DFT results

The 197Au Mössbauer effect in Au2 Ca3 Zn9 in Immm was studied in DFT-r2SCAN, where its Au Mössbauer ΔEQ equals 2.56 mm/s, its EFG tensor eigenvalue Vzz for Au equals 22.9 ×10²¹ V/m² and its Au-site field-gradient asymmetry parameter equals 0.57.

Within r2SCAN+rVV10 with HSE06 band edges, interstitial Te in Te2SeO7 in Pmn21 (remark: further charges may be stable) is found to have a ZPL for capture of a valence-band hole (initial charge state 0) of 2.28 eV, a relaxation energy E_rel (hole capture, initial charge 0) of 0.93 eV, a free-to-bound emission peak (radiative hole capture, initial q = 0) of 1.35 eV and a full width at half maximum of the emission band at 300 K for hole capture at charge 0 of 0.58 eV.

Within r2SCAN+U, Fe1 O4 Ru1 in I4_1md is found to have a u_rms of Fe along c at 298 K of 0.059 angstrom, an rms displacement of Fe perpendicular to c at 298 K of 0.071 angstrom, a u_rms of Ru along c at 298 K of 0.049 angstrom, an rms displacement of Ru perpendicular to c at 298 K of 0.055 angstrom, a u_rms of O along c at 298 K of 0.065 angstrom and an rms displacement of O perpendicular to c at 298 K of 0.076 angstrom.

Within r2SCAN + SOC, Al1 Cr1 W1 in P3m1 is found to have a MAE density of 0.010 MJ/m³ and a magnetocrystalline energy of 0.0028 meV per magnetic atom.

Tm on Cu's site in Cu3PSe4 in I-42m (site 2a at 0 0 0) was studied in DFT-HSE06 (remark: further charges may be stable; 4f levels left out), where its (+2/0) charge transition level above the VBM equals 0.48 eV and its (+2/0) charge transition level below the CBM equals 0.47 eV.

Ni_{Ge} in GST-124 in R3m (in the growth that favours it most) was studied in r2SCAN+rVV10 with HSE06 band edges, where its formation energy E_f of the defect with charge +2 for a Fermi level at the top of the valence band equals 1.52 eV.

Au1 Hf4 Pt3 in Pm was studied in DFT-r2SCAN, where its EFG tensor eigenvalue Vzz for Au equals 34.0 ×10²¹ V/m², its Au-site field-gradient asymmetry parameter equals 0.04, its Au NQCC (absolute value) equals 450 MHz and its max. NQR freq. (Au) equals 225 MHz.

The 197Au Mössbauer effect in Au1 Ga1 Zr2 in P4/mmm was studied in DFT-r2SCAN, where its Au Mössbauer ΔEQ equals -1.80 mm/s, its EFG tensor eigenvalue Vzz for Au equals -17.0 ×10²¹ V/m² and its Au-site field-gradient asymmetry parameter equals 0.00.

Within r2SCAN+U+rVV10, Ca1 Cl6 Fe1 in C2/c is found to have a total magnetic moment per atom of 0.00 μ_B/atom.

Gd_{Ca} in Ca1 O11 P4 in Cmce (in the growth that favours it most) was studied in r2SCAN with HSE06 band edges (remark: further charges may be stable), where its formation energy for EF in the middle of the band gap equals 0.62 eV.

RbAuH2F8 in C2/m was studied in r2SCAN+rVV10, where its Au NQCC (absolute value) equals 36.0 MHz and its max. NQR freq. (Au) equals 19.0 MHz.

Within r2SCAN shifted to the HSE06 gap, BaAg6F12 in R-3m is found to have an index of refraction n for 589 nm light of 1.08.

Cr1 Fe1 Ge1 Mn1 in I-4m2 was studied in DFT-r2SCAN, where its E above hull equals 84 meV atom⁻¹, its crystal binding energy relative to isolated atoms equals 3.85 eV per atom, its DOS(EF) equals 0.58 per eV per atom, its unenhanced Sommerfeld coefficient γ equals 5.48 mJ/(mol K²) and its density ρ equals 7.25 g/cc.

a film of SiGe(110) on ZnSnP2(110) was studied in r2SCAN+rVV10 with HSE06 band edges (remark: not checked against measurements), where its conduction-band edge of SiGe above that of ZnSnP2 equals -0.18 eV.

Within r2SCAN with HSE06 band edges, Va_{Ca} in Al2 Ca1 O6 Si1 in Cc (in the growth that favours it most) is found to have a formation energy E_f of the defect with charge +1 for a Fermi level at the top of the valence band of 3.78 eV.

B3 La5 O13 in P6_3/m was studied in DFT-HSE06, where its calculated bandgap energy equals 0.15 eV.